When CsFe(OH)F3 (space group Pnma, no. 62) is calculated with r²SCAN, the net moment is 0.0 μB/atom. When Hf4V2O11 (space group C2/m, no. 12) is calculated with GGA-PBE, the net moment is 0.0 μB/atom.